Simulation summary

| crystal | case | theory | net spin on all the La atoms [electrons] | net spin on all the N atoms [electrons] | net spin on all the O atoms [electrons] | net spin on all the Sr atoms [electrons] |
|---|---|---|---|---|---|---|
| hexagonal lanthanum sesquioxide | N-on-O substitution adjacent to a Sr-on-La substitution, q = +3, S = 1/2, 4-fold coordinated O site with a mean La–O distance of 2.39 Å, approximate C1 symmetry | DD-PBE0 on HSE06 geometries | 0.02 | 0.58 | 0.40 | 0.00 |